First-principles data

According to r2SCAN+rVV10, the (10-11) surface of palmierite-type Sr3V2O8 has an IP of 4.94 eV.

According to r2SCAN meta-GGA, chalcopyrite ZnGeSb2 (I-42d) has a magnetization M of 0.00 μ_B/atom.

At the r2SCAN meta-GGA level, orthorhombic Cu2MgO3 (copper magnesium oxide) (Pmmn) shows a formation energy per atom of -1.48 eV per atom.

According to r2SCAN+DMFT at 600 K with a fixed double counting, paramagnetic, cubic Mo6ZnSi (molybdenum zinc silicide) (Pm-3) has a band gap of the paramagnetic state from DMFT of 0.0 eV, an effective mass enhancement from dynamical mean-field theory of 1.10, a γ per formula unit (DMFT) of 8.4 mJ/(mol K²) and an instantaneous local moment (DFT+DMFT) of 1.739 μB.